Computed values

HSE gives interstitial H next to interstitial H in cubic Sc2O3 in Ia-3 (in its lowest form at each charge) (remark: not checked against measurements) a relaxation volume (charge 0) of 4.2 Å³, a slope of the formation energy with tensile biaxial strain in the (001) plane (charge 0, minimum over orientations) of -63 meV/%, a slope of the formation energy with tensile biaxial strain in the (001) plane (charge 0, maximum over orientations) of -40 meV/%, a slope of the formation energy with tensile strain under uniaxial stress along [110] (charge 0, minimum over orientations) of -33 meV/% and a slope of the formation energy with tensile strain under uniaxial stress along [110] (charge 0, maximum over orientations) of 2 meV/%.
rev-vdW-DF2 predicts that SiHN(C(CH3)(NCH3))(CH3) adsorbed on Ni(111) (remark: this method missed its lab check) has a formation energy (against CH4(g), NH3(g), SiH4(g) and H2(g)) of 2.01 eV.
transition-state theory on r2SCAN+rVV10 predicts that the reaction Ru(EtCp)(dmpd) → C14H19Ru* + H* (by C-H scission; Ru(EtCp)(dmpd) = (2,4-dimethylpentadienyl)(ethylcyclopentadienyl)ruthenium) at a full inhibitor layer of acetylacetone (enol) (bound by Hacac → C5H7O2* + ½ H2; 2.5 per nm²), less one molecule per cell, on clean Ru(0001) surface (lateral cell area 1.57 nm², under 10 Pa of gas) (remark: not checked against measurements; with estimated vibrations) has a Arrhenius activation energy of the reaction from the adsorbed state (250 °C) of 0.38 eV, a log10 of the prefactor of the reaction from the adsorbed state in s⁻¹ (250 °C) of 14.0, a log10 of the rate constant of the reaction from the adsorbed state in s⁻¹ (250 °C) of 10.4, a log10 of the reverse rate constant in s⁻¹ (250 °C) of 4.2 and a log10 of the reaction probability per collision (250 °C) of -0.1.
ωB97M-V with measured sublimation enthalpies and rev-vdW-DF2's formation energy of the solid predicts that the reaction 1/2 [RhCl(CO)2]2(g) + 1/2 [AlCl3]2(g) + 2 H2(g) → RhAl(s) + 2 CO(g) + 4 HCl(g) (remark: this method missed its lab check) has a reaction enthalpy at 298 K of 2.22 eV.
r2SCAN+rVV10 predicts that polar orthorhombic (Pca21) HfO2 with Sc on 3.12% of the cation sites and F on 1.56% of the anion sites (stress-free, one quasi-random Hf31ScO63F cell, single domain, axis 1 the long one and 3 along the polarization as counted from fluorite) (remark: not checked against measurements) has an elastic constant C11 of 409 GPa, an elastic constant C22 of 414 GPa, an elastic constant C33 of 406 GPa, an elastic constant C23 of 134 GPa, an elastic constant C13 of 119 GPa and an elastic constant C12 of 157 GPa.
HSE06 + Boltzmann transport with a constant mean free path predicts that Bi2Ge3Te6 in R3m (r2SCAN structure) (remark: the same calculation in r2SCAN missed its lab check; without dispersion, so weakly bound layers or chains may lie too far apart; its Fermi surface is small, so slight doping could change this greatly; it has a gap, or nearly one, in some functional, so may be no metal; this method found a gap on its coarse mesh, which may be false; a component's sign depends on the scattering that is assumed) has an ordinary weak-field Hall coefficient at 295 K (negative if electron-like) (field along a) of -839 ×10⁻¹⁰ m³/C, an ordinary weak-field Hall coefficient at 295 K (negative if electron-like) (field along c) of -24.8 ×10⁻¹⁰ m³/C and an ordinary weak-field Hall coefficient at 295 K (negative if electron-like) (averaged over directions) of -568 ×10⁻¹⁰ m³/C.
rev-vdW-DF2 gives the elementary step *HI → *H + *I on the Si-terminated tetragonal MoSi2(112) surface (remark: this method missed its lab check) an activation barrier from the adsorbed reactant of 0.05 eV and an energy of the transition state relative to the gas-phase reactant of -0.28 eV.
r2SCAN+rVV10 gives the reaction Cl* + H* → HCl(g) (recombinative desorption) at two bonded surface atoms (Ge-Cl and Ge-H) on otherwise H-terminated Si(110) (cell cross-section 1.25 nm² parallel to the surface) a Cl-H distance at the transition state (a bond that the reaction forms) of 1.45 Å, a Ge-H distance at the transition state (a bond that the reaction breaks) of 2.03 Å, a Ge-Cl distance at the transition state (a bond that the reaction breaks) of 2.60 Å and a lower bound on the transition state's imaginary frequency of 247 cm-1.
r2SCAN ΔSCF on r2SCAN+rVV10 geometries gives an I atom (in HfI2; bonded to Hf) of the adsorbed product of the step O-H* + O-HfI3* → (O)2HfI2* + HI (earlier: HfI4 binds at O-H and loses I as HI) on hydroxylated (-111) surface of monoclinic HfO2 with 2.3 terminal and 2.3 bridging OH groups per nm² (adsorbed at an areal density of 0.76/nm²) (remark: its lab check passed, but had no case like this; the product may have lower forms) a core-level I 3d5/2 binding energy (from the vacuum level of the adsorbate-free surface, calibrated to one measured line) of 624.15 eV.
ωB97M-V//ωB97X-D3(BJ) gives the gas-phase dissociative ionization e⁻ + Mo(PF3) → Mo⁺ + PF3 + 2 e⁻ (remark: not checked against measurements; a ground state's spin is unsure) a thermochemical threshold energy at 0 K of 6.96 eV.
harmonic transition-state theory on r2SCAN+rVV10//rev-vdW-DF2 predicts that the reaction N2* → 2 N* on Si-terminated TiSi(210) (axes b < c < a) (remark: the same calculation in rev-vdW-DF2 missed its lab check on barriers) has a log10 of the forward rate constant in s⁻¹ (200 °C) of 2.4, a log10 of the forward rate constant in s⁻¹ (300 °C) of 3.9, a log10 of the forward rate constant in s⁻¹ (400 °C) of 5.0, a log10 of the backward rate constant in s⁻¹ (300 °C, per site at unit coverages) of -11.1 and a log10 of the reaction probability per collision from the gas (300 °C) of -5.5.
r²SCAN gives hexagonal Ag5Ba in P6/mmm, no. 191 (remark: not checked against measurements) a Fermi surface area summed over both spins of 21.0 Å⁻², a mean Fermi velocity of 7.89 ×10⁵ m/s and a density of states at the Fermi level of 0.602 states/(eV atom).
r²SCAN gives an O atom (bonded to 2 In, 1 Ga and 1 Zn; 2.46 Å from the defect) at an O vacancy holding one H (charge -1; as H on metal; the missing O was bonded to 2 In and 2 Zn; nearest metals Zn at 1.7 Å, Zn at 1.9 Å, In at 2.7 Å, In at 2.7 Å and Ga at 3.2 Å) in InGaZnO4 (amorphous, quench rate = 270 K/ps) (remark: such values missed their lab check; a learned potential made the glass; metals trap two of the electrons, and in HSE06 such forms are almost never as stable as charge +1; includes a lasting rearrangement of the glass) a quadrupole coupling C_Q of ¹⁷O of 2.69 MHz and a field-gradient asymmetry η of 0.29.
RPBE on rescaled PBEsol geometries predicts that the step along [001] on the (110) surface of NiAl in Pm-3m (unreconstructed, one layer high, from the vicinal (430) surface with terraces 14.2 Å wide, second lowest-energy edge termination in PBEsol at midway chemical potentials, whose least coordinated atom is Ni with 8 neighbours, with 0.5 fewer Al atoms per period than the crystal and its terraces would have) (remark: the same calculation in r2SCAN+rVV10 missed its lab check) has a step formation energy per period (chemical potentials midway between the pure elements' limits) of 730 meV, a step formation energy per length (chemical potentials midway between the pure elements' limits) of 250.4 meV/Å, a step formation energy per period (Ni-rich, at pure Ni's chemical potential) of 408 meV and a step formation energy per period (Al-rich, at pure Al's chemical potential) of 1052 meV.
transition-state theory on HSE06-D3(BJ)//r2SCAN+rVV10 gives the etch step (*O)3SiF + CH3F(g) → (*O)2SiF2 + *OCH3 (CH3F breaking the Si-O back bond) on single-silanol-terminated (101) surface of α-cristobalite SiO2 with a hydroxyl density of 4.9 nm⁻² (computational cell spanning 1.63 nm² in the surface plane) (remark: r2SCAN+rVV10 missed its lab check on barriers) a log10 of the rate of crossing the barrier in s⁻¹ (from the gas at 1 Torr, per free site, 25 °C) of -42.6, a log10 of the rate of crossing the barrier in s⁻¹ (from the gas at 1 Torr, per free site, 250 °C) of -23.5, a log10 of the rate of crossing the barrier in s⁻¹ (from the gas at 1 Torr, per free site, 600 °C) of -13.0, a log10 of the rate constant of crossing the barrier in s⁻¹ (from the adsorbed state, 25 °C) of -38.8, a log10 of the rate constant of crossing the barrier in s⁻¹ (from the adsorbed state, 250 °C) of -17.2 and a log10 of the rate constant of crossing the barrier in s⁻¹ (from the adsorbed state, 600 °C) of -5.6.
DD-RSH-CAM gives a manganese dopant on a germanium site in tetragonal GeSi3 in P-4m2, no. 115 (chemically ordered alloy) (remark: less sure for a partly filled d or f shell; this method missed its lab check) a transition level above valence band (0/-1) of 0.48 eV and a transition level below conduction band (0/-1) of 0.41 eV.
ωB97M-V/SMD//B3LYP-D4 gives Si–Si bond rupture in aqueous medium with HF as the etching species (silicon represented by the cluster SiH2(OH)–SiH3) (3 extra explicit H2O, [etchant] = 1 M, associative pathway) (remark: this method missed its lab check) a Gibbs energy of the reactant complex relative to the separated reactants (25 °C) of 21.8 kJ/mol, a Gibbs energy of the first intermediate relative to the separated reactants (adduct, 25 °C) of 56.3 kJ/mol, a Gibbs energy of the second transition state relative to the separated reactants (Si-Si breaks, 25 °C) of 82.5 kJ/mol, a Gibbs energy of the second intermediate relative to the separated reactants (with the bond broken and a new group on the center, 25 °C) of 71.9 kJ/mol and a Gibbs energy of the product complex relative to the separated reactants (25 °C) of -105.4 kJ/mol.
r2SCAN+rVV10 gives the reaction N-H* + HfCl4 → N-HfCl3* + HCl (first ligand exchange) on mixed NH2- and H-terminated Si(100)-(2×1), one of each on every dimer, NH2 all on one side of the dimer row (cell cross-section 1.18 nm² parallel to the surface) a zero-point correction to the activation barrier (from the adsorbed state) of -0.07 eV, a zero-point correction to the transition-state energy (relative to the separated reactants) of 0.04 eV, a zero-point correction to the adsorption energy before reaction of 0.11 eV and a zero-point correction to the reaction energy (from the separated reactants to the separated products) of -0.15 eV.
PBEsol (partly with r2SCAN force constants) + T-matrix and Boltzmann transport gives B on Be's site in wurtzite BeO in P63mc (charge -1, B relaxed off the site, no free-carrier scattering, 1e20 defects/cm³) (remark: the same calculation in r2SCAN missed its lab check on dopants that give free carriers; the defect's scattering is probably a little low) a lattice thermal conductivity at 300 K (perpendicular to c) of 138 W/(m K) and a lattice thermal conductivity at 300 K (along c) of 161 W/(m K).
rev-vdW-DF2 predicts that N_Si in the surface plane of C54-TiSi2(111) (Si termination) (c > b > a cell setting, N does not stay on the site when relaxed) (remark: this method missed its lab check on pure metals; the clean surface is partly reconstructed; reference state: metastable, as a structure with a displaced host atom lies lower) has a segregation energy (from the like site 4.4 Å deep, negative if this site is favored) of -2.05 eV.
PBEsol (partly with r2SCAN force constants) + T-matrix and Boltzmann transport gives a calcium dopant on an aluminum site in alpha-aluminum oxide in R-3c, no. 167 (net charge -1 per defect, number density 1 x 10^20/cm^3, scattering by free charge carriers excluded) (remark: the same calculation in r2SCAN missed its lab check on dopants that give free carriers; the defect's scattering is probably a little low) a mean phonon-defect scattering rate from the force-constant change alone (2 THz) of 0.50 ns⁻¹, a mean phonon-defect scattering rate from the force-constant change alone (3 THz) of 2.9 ns⁻¹, a mean phonon-defect scattering rate from the force-constant change alone (4 THz) of 13 ns⁻¹, a mean phonon-defect scattering rate from the force-constant change alone (6 THz) of 120 ns⁻¹, a mean phonon-defect scattering rate from the force-constant change alone (8 THz) of 110 ns⁻¹ and a mean phonon-defect scattering rate from the force-constant change alone (12 THz) of 140 ns⁻¹.
one-shot HSE06 on r2SCAN+rVV10 orbitals and geometries predicts that an isolated slab with 6 metal-atom layers built from bulk P42/nmc ZrO2 in the (001) orientation (both surfaces with 1 × (2 Cl in place of one O) per 26 Å² cell each, indexed to a 3.6 Å × 3.6 Å × 5.2 Å cell) (remark: not checked against measurements) has an energy of the crystal that it was cut from relative to the bulk monoclinic (P21/c) phase of 96.6 meV per cation.
ωB97M-V//r2SCAN+rVV10 gives the etch reaction ZnO(s) + 2 CH3SH(g) → Zn(SCH3)2(g) + H2O(g) of bulk ZnO in P63mc (remark: only r2SCAN+rVV10 has a lab check's verdict) an overall reaction energy per atom removed of 1.02 eV.
scalar-relativistic PBE0 predicts that an isolated system of one neutral chromium atom and one neutral germanium atom (most stable electronic state found, E = 0 for the dissociated atoms) (remark: not checked against measurements) has an interaction energy (0.6 Å apart) of 679.3 eV, an interaction energy (0.7 Å apart) of 404.3 eV, an interaction energy (0.8 Å apart) of 252.6 eV, an interaction energy (0.9 Å apart) of 159.4 eV, an interaction energy (1 Å apart) of 100.9 eV and an interaction energy (1.1 Å apart) of 64.17 eV.